formula, theory, remark, lowest hopping diffusion barrier [eV]
single copper adatom on Cu(111) under a 1.5% biaxial compressive strain, DFT (PBEsol), not checked against measurements, 0.053